DFT results

## Ag2InGa in R-3m
r2SCAN results
EFG Vzz (Ag): -1.99 ×10²¹ V/m²
EFG asymmetry (Ag): 0.00
EFG Vzz (In): -5.57 ×10²¹ V/m²
EFG asymmetry (In): 0.00
absolute value of eQV_zz/h at the indium nucleus: 104 MHz
maximum indium nuclear quadrupole resonance (NQR) frequency: 17.3 MHz

## YInS3 in Ama2
HSE06 results
computed minimum vertical gap between the valence and conduction bands: 3.03 eV
computed band gap with SOC: 3.03 eV

## MgCd3(SeO3)4 in P-1
r²SCAN shifted to the HSE06 gap results
long-wavelength refractive index: 1.84
optical permittivity ε_opt: 3.39
refractive index at 589 nm: 1.87
long-wavelength Δn: 0.061
Δn(589 nm): 0.065
νd: 37

## CaRh6Zn5 in Immm
r2SCAN results
Rh 4d orbital occupancy per atom: 8.7
EF-referenced center of mass of the occupied Rh 4d partial DOS: -1.83 eV
Zn 3d orbital occupancy per atom: 10
EF-referenced center of mass of the occupied Zn 3d partial DOS: -6.69 eV

## LaAu4In5 in C2/m
r2SCAN results
interband part of Im ε(ω) at a photon energy of 0.5 eV: 93
interband part of Im ε(ω) at a photon energy of 0.75 eV: 65
interband part of Im ε(ω) at a photon energy of 1 eV: 41
interband part of Im ε(ω) at a photon energy of 1.25 eV: 30
interband part of Im ε(ω) at a photon energy of 1.5 eV: 23
interband part of Im ε(ω) at a photon energy of 2 eV: 19

## Cs3Np3SnSe8 in R-3m
r²SCAN+rVV10 results
Fermi-level density of states: 0.31 per eV per atom

## Ca3Ni7Ga2 in R-3m
r2SCAN results
interband part of Im ε(ω) at a photon energy of 3 eV: 8.2
interband part of Im ε(ω) at a photon energy of 5 eV: 5.2

## C10H18AuClCuN4O4 in C222_1
r²SCAN+rVV10 results
Cl 3p orbital occupancy per atom: 1.4
normalized first moment of the occupied Cl 3p projected density of states about the VBM: -8.66 eV